Computed values

According to r2SCAN+D4, a (0001)-cut slab of gallium (approximately 12 Å thick, with Al on the outermost Ga sites) (remark: doubtful) has a mean density of states in a window of roughly ±0.2 eV centred on EF of 0.399 states/eV per atom.

At the revPBE level, the (11-20) surface of MgCdSSe (P3m1) (8.3 Å film) shows an electron affinity χ of 3.69 eV.

According to PBEsol, Fe₄Co (No. 12) has a shortest nearest-neighbor distance of 2.412 Å.

At the PBE level, the (100) surface of TaNbN2 (Imm2) (8.7 Å film) (remark: doubtful: it includes the strain energy of another functional's geometry) shows a surface energy of 3.21 J m⁻².

According to PBE, a (100)-oriented tetragonal tungsten trioxide surface (No. 130) (film thickness 10.7 Å) has a surface energy of 0.77 J m⁻².

At the PET-OMat-S+D3(BJ) (machine-learned potential) level, the (100) surface of K4NaCl5 (C2/m) (6.4 Å film) shows a surface energy of 0.56 J m⁻².

According to r2SCAN, the (11-20) surface of Ge2SiC (P3m1) (5.3 Å film) has a mean density of states in a window of roughly ±0.2 eV centred on EF of 0.556 states/eV per atom.

According to PBE, CuAg₂TeS₃I (No. 8) has a formation energy per atom of -0.10 eV atom⁻¹.

At the PBE level, the (001) surface of Sc2InN3 (Immm) (14.5 Å film) shows an electron affinity χ of 3.33 eV.

According to PET-MAD-S 1.6 (machine-learned potential), ordered YAl₀.₅In₂.₅ (No. 139) has a formation energy per atom of -0.50 eV atom⁻¹.

According to PBEsol, a (110)-cut slab of niobium (approximately 9 Å thick, with Ta on the outermost Nb sites) has a mean density of states in a window of roughly ±0.2 eV centred on EF of 1.500 states/eV per atom.

At the PBE+D3(BJ) level, Mo₂S₂SeTe (No. 8) shows a formation energy per atom of -0.72 eV atom⁻¹.